AgGe<sub>2</sub>AsS<sub>6</sub> (space group C2/c, #15) / r2SCAN / silver 4d occupation number per atom: 9.8 / occupied Ag 4d band centre relative to the VBM: -3.22 eV / germanium 4s occupation number per atom: 1.2 / occupied Ge 4s band centre relative to the VBM: -10.43 eV / germanium 4p occupation number per atom: 2.1 / arsenic 4s occupation number per atom: 1.9
AgGaAl<sub>2</sub> (space group C2/c, #15) / r2SCAN / aluminum 3p occupation number per atom: 2.1 / Al 3p-band center vs. E<sub>F</sub> (occupied states): -4.50 eV
CePuH<sub>2</sub>Cl<sub>4</sub> (space group P-6m2, #187) / r²SCAN+rVV10 / cerium 5d occupation number per atom: 1.7 / cerium 4f occupation number per atom: 1.2 / occupied Ce 4f band centre relative to the VBM: -0.34 eV / plutonium 6d occupation number per atom: 1.9 / plutonium 5f occupation number per atom: 5.3 / occupied Pu 5f band centre relative to the VBM: -1.19 eV
RbMnAs (space group P4/nmm) / r²SCAN+rVV10 / rubidium 4p occupation number per atom: 6.0 / occupied Rb 4p band centre relative to the VBM: -12.35 eV / manganese 3d occupation number per atom: 5.5 / occupied Mn 3d band centre relative to the VBM: -2.93 eV / arsenic 4s occupation number per atom: 1.7 / occupied As 4s band centre relative to the VBM: -10.29 eV
Ti2Mo4Sn3C3 (space group C2/c) / r2SCAN / tin 5p occupation number per atom: 2.7 / Sn 5p-band center vs. E<sub>F</sub> (occupied states): -3.90 eV / carbon 2p occupation number per atom: 3.2 / C 2p-band center vs. E<sub>F</sub> (occupied states): -4.96 eV
HfTiFeRu (space group P4mm, #99) / r2SCAN / ruthenium 4d occupation number per atom: 7.4 / Ru 4d-band center vs. E<sub>F</sub> (occupied states): -2.75 eV
SrPt2SnSb (space group P4/nmm) / r2SCAN / antimony 5s occupation number per atom: 1.7 / Sb 5s-band center vs. E<sub>F</sub> (occupied states): -10.17 eV / antimony 5p occupation number per atom: 3.7 / Sb 5p-band center vs. E<sub>F</sub> (occupied states): -3.96 eV
Mo<sub>2</sub>CrB<sub>2</sub> (space group Immm, #71) / r2SCAN / molybdenum 4d occupation number per atom: 5.1 / Mo 4d-band center vs. E<sub>F</sub> (occupied states): -3.35 eV / chromium 3d occupation number per atom: 5.1 / Cr 3d-band center vs. E<sub>F</sub> (occupied states): -2.51 eV / boron 2p occupation number per atom: 2.5 / B 2p-band center vs. E<sub>F</sub> (occupied states): -4.58 eV
SrNi<sub>2</sub>S<sub>4</sub> (space group P2<sub>1</sub>/m, #11) / r2SCAN / nickel 3d occupation number per atom: 8.7 / occupied Ni 3d band centre relative to the VBM: -1.40 eV / sulfur 3p occupation number per atom: 4.7 / occupied S 3p band centre relative to the VBM: -3.61 eV
LaPtIn (space group P-62m) / r2SCAN / lanthanum 5d occupation number per atom: 2.1 / La 5d-band center vs. E<sub>F</sub> (occupied states): -2.55 eV / lanthanum 4f occupation number per atom: 0.2 / La 4f-band center vs. E<sub>F</sub> (occupied states): -1.92 eV / platinum 5d occupation number per atom: 8.9 / Pt 5d-band center vs. E<sub>F</sub> (occupied states): -3.30 eV
FeAsP (space group P2<sub>1</sub>/c, #14) / r2SCAN / iron 3d occupation number per atom: 7.0 / occupied Fe 3d band centre relative to the VBM: -1.51 eV / arsenic 4s occupation number per atom: 1.7 / occupied As 4s band centre relative to the VBM: -10.82 eV / arsenic 4p occupation number per atom: 3.4 / occupied As 4p band centre relative to the VBM: -3.61 eV
GdCdSn<sub>2</sub> (space group P4/mmm, #123) / r2SCAN / tin 5s occupation number per atom: 1.5 / Sn 5s-band center vs. E<sub>F</sub> (occupied states): -7.37 eV / tin 5p occupation number per atom: 2.8 / Sn 5p-band center vs. E<sub>F</sub> (occupied states): -2.87 eV
Zr<sub>3</sub>Fe<sub>8</sub>Ge (space group R3m, #160) / r2SCAN / germanium 4p occupation number per atom: 3.2 / Ge 4p-band center vs. E<sub>F</sub> (occupied states): -3.58 eV
Hf<sub>4</sub>Ru<sub>3</sub>Zn (space group Pmmm, #47) / r2SCAN / hafnium 5d occupation number per atom: 3.0 / Hf 5d-band center vs. E<sub>F</sub> (occupied states): -2.81 eV / ruthenium 4d occupation number per atom: 7.4 / Ru 4d-band center vs. E<sub>F</sub> (occupied states): -2.86 eV / zinc 3d occupation number per atom: 9.9 / Zn 3d-band center vs. E<sub>F</sub> (occupied states): -7.66 eV
KSnPS<sub>4</sub> (space group P2<sub>1</sub>/c, #14) / r2SCAN / potassium 3p occupation number per atom: 6.0 / occupied K 3p band centre relative to the VBM: -13.59 eV / tin 5s occupation number per atom: 1.9 / occupied Sn 5s band centre relative to the VBM: -4.92 eV / tin 5p occupation number per atom: 1.6 / phosphorus 3p occupation number per atom: 2.8
ScPdZnAl (space group F-43m, #216) / r2SCAN / aluminum 3p occupation number per atom: 2.9 / Al 3p-band center vs. E<sub>F</sub> (occupied states): -3.01 eV
La<sub>2</sub>IrZn<sub>16</sub> (space group R3m, #160) / r2SCAN / zinc 3d occupation number per atom: 10 / Zn 3d-band center vs. E<sub>F</sub> (occupied states): -7.58 eV
AgCuSbTe<sub>3</sub> (space group P2<sub>1</sub>/m, #11) / r²SCAN+rVV10 / silver 4d occupation number per atom: 9.8 / Ag 4d-band center vs. E<sub>F</sub> (occupied states): -4.52 eV / copper 3d occupation number per atom: 9.7 / Cu 3d-band center vs. E<sub>F</sub> (occupied states): -2.84 eV / antimony 5s occupation number per atom: 1.9 / Sb 5s-band center vs. E<sub>F</sub> (occupied states): -9.02 eV
Ti<sub>3</sub>PdZn<sub>6</sub> (space group P2<sub>1</sub>/m, #11) / r2SCAN / titanium 3d occupation number per atom: 3.3 / Ti 3d-band center vs. E<sub>F</sub> (occupied states): -1.48 eV / palladium 4d occupation number per atom: 9.5 / Pd 4d-band center vs. E<sub>F</sub> (occupied states): -3.28 eV / zinc 3d occupation number per atom: 9.9 / Zn 3d-band center vs. E<sub>F</sub> (occupied states): -7.45 eV
La5Au2Sb (space group I4/mcm) / r2SCAN / antimony 5s occupation number per atom: 1.5 / Sb 5s-band center vs. E<sub>F</sub> (occupied states): -9.45 eV / antimony 5p occupation number per atom: 3.7 / Sb 5p-band center vs. E<sub>F</sub> (occupied states): -2.77 eV
Sc<sub>3</sub>Ni<sub>2</sub>In (space group P4/mmm, #123) / r2SCAN / scandium 3d occupation number per atom: 1.9 / Sc 3d-band center vs. E<sub>F</sub> (occupied states): -2.06 eV / nickel 3d occupation number per atom: 8.9 / Ni 3d-band center vs. E<sub>F</sub> (occupied states): -2.10 eV / indium 5s occupation number per atom: 1.2 / In 5s-band center vs. E<sub>F</sub> (occupied states): -5.92 eV
Au<sub>8</sub>Zn<sub>2</sub>Al (space group C2/m, #12) / r2SCAN / gold 5d occupation number per atom: 9.7 / Au 5d-band center vs. E<sub>F</sub> (occupied states): -4.78 eV / zinc 3d occupation number per atom: 10 / Zn 3d-band center vs. E<sub>F</sub> (occupied states): -7.74 eV / aluminum 3p occupation number per atom: 2.6 / Al 3p-band center vs. E<sub>F</sub> (occupied states): -4.44 eV
YSc5As6 (space group C2/m) / r2SCAN / yttrium 4d occupation number per atom: 2.1 / scandium 3d occupation number per atom: 1.7 / arsenic 4s occupation number per atom: 1.6 / As 4s-band center vs. E<sub>F</sub> (occupied states): -10.63 eV / arsenic 4p occupation number per atom: 4.1 / As 4p-band center vs. E<sub>F</sub> (occupied states): -2.56 eV
Mn<sub>3</sub>TeO<sub>8</sub> (space group Cmc2<sub>1</sub>, #36) / r²SCAN+U / manganese 3d occupation number per atom: 4.9 / occupied Mn 3d band centre relative to the VBM: -3.91 eV / tellurium 5s occupation number per atom: 0.7 / occupied Te 5s band centre relative to the VBM: -10.49 eV / tellurium 5p occupation number per atom: 1.2 / occupied Te 5p band centre relative to the VBM: -6.37 eV